r2SCAN+SOC gives the OsRhAl2 (110) surface in Fm-3m, no. 225 (16.9 Å thick film) a work function of 4.9 eV. WC gives the (001) surface of tetragonal WSi2 in I4/mmm (3.9 Å film) a calculated band gap of 0.0 eV. Measurements on WSi2 (hexagonal, P6222) find a band gap of 0.4 eV (film, from temperature dependence of resistivity, resistivity versus temperature). rev-vdW-DF2 gives Hf3Zr2N5 in Immm, no. 71 a density of states within about 0.4 eV of the Fermi level of 0.298 states/eV per atom. LAK gives the Al4GeO8 (001) surface in C2/m, no. 12 (22.7 Å thick film) (remark: doubtful: it includes the strain energy of another functional's geometry) a surface energy of 1.7 J/m². PBE+D3(BJ) gives BiSbTe3 in Cm, no. 8 a lattice constant a of 20.22 Å, a lattice constant b of 4.328 Å, a lattice constant c of 14.17 Å, a density of 7.277 g/cm³, a mean distance to the nearest neighbour of 3.051 Å and a β of the conventional cell of 128.0 °. r2SCAN meta-GGA predicts that tistarite (titanium(III) oxide) (remark: doubtful) has a density of states within about 0.2 eV of the Fermi level of 0.269 states/eV per atom. GGA-PBE predicts that the ScInN2 (110) surface in P4/mmm, no. 123 (6.8 Å thick film) has a work function of 3.7 eV. GGA-PBEsol gives Zr3TiLi4 in I4mm, no. 107 a density of states within about 0.4 eV of the Fermi level of 0.818 states/eV per atom and an energy of mixing from ZrLi and TiLi in the P4/nmm structure of 14.21 meV/atom. GGA-PBE gives TaRe in Cmmm, no. 65 a density of states within about 0.4 eV of the Fermi level of 0.517 states/eV per atom. GGA-PBEsol gives In3NAsSb in Cm a density of states within about 0.4 eV of the Fermi level of 0.210 states/eV per atom. GGA-PBEsol gives gold on the platinum site (Au_Pt) in FePtNi6 in Fm-3m, no. 225 (1-in-4 replacement) a lattice constant a of 7.108 Å, a mean distance from the doped site to its 12 nearest neighbours of 2.535 Å and a change in volume per atom of 0.438 %. GGA-PBE gives AlIn2GaO6 in R3, no. 146 an electron effective mass of 0.22 electron masses. PBE0@PBE gives the (110) surface of beta-Ga2O3 in C2/m (12.0 Å film) (remark: doubtful: the cells may differ in a second way, such as a distortion that only some of them made, so their differences needn't come from the stated change) a calculated smallest direct gap of 4.215 eV. In experiments on bulk Ga2O3 (β, C2/m), the smallest direct gap is 4.9 eV (ARPES). r2SCAN meta-GGA gives Nb2VCN2 in Amm2, no. 38 a volume of 10 Å³ per atom. DFT-LDA gives the Pt2Mo-type VNi2 (001) surface in Immm, no. 71 (3.8 Å thick film) a work function of 5.0 eV. PET-MAD-S 1.6+D3(BJ) (machine-learned potential) predicts that Au2BrCl in I-4m2, no. 119 has a bulk modulus of 20 GPa. GGA-PBEsol predicts that the BiTaTe4 (100) surface in Pmn2_1, no. 31 (3.9 Å thick film) has an ionization energy of 5.5 eV. GGA-PBEsol gives the (100) surface of Y2Sc2InN5 in C2/m (19.1 Å film) a surface energy of 3.1 J/m². GGA-PBE predicts that a sheet of Nb4TeS3Se4 (remark: doubtful: it includes the strain energy of another functional's geometry) has a formation energy of -0.8 eV per atom. DFT-LDA gives phosphorus on the selenium site (P_Se) (site 3 of 7) in Mo4SSe7 in P3m1, no. 156 (1-in-21 replacement) a calculated widest gap near the Fermi level of 0.226 eV and a calculated gap between filled and empty levels of 0.000 eV. r2SCAN meta-GGA gives Tl2SrPbI6 in C2/m, no. 12 a mean distance from Pb to its 6 nearest neighbours of 3.248 Å and a mean distance from Sr to its 6 nearest neighbours of 3.278 Å. r2SCAN meta-GGA predicts that a neutral vacancy on the cobalt sublattice (V_Co) (site 1 of 2) in Co3NiSi8 in C2/m, no. 12 (36-site supercell, all Δμ = 0 relative to the elemental phases) has a formation energy of 2.5 eV. GGA-PBEsol gives a neutral vacancy on the carbon sublattice (V_C) (next to 3 Si and 1 Sn) in GeSi2C2Sn in Cm, no. 8 (36-site supercell, all Δμ = 0 relative to the elemental phases) a formation energy of 0.9 eV. HSE06@PBE predicts that the Na2PtO2 (010) surface in Immm, no. 71 (4.6 Å thick film) (remark: doubtful: the step to a band edge, which was taken from another method's bands, may not hold here) has an ionization energy of 3.8 eV.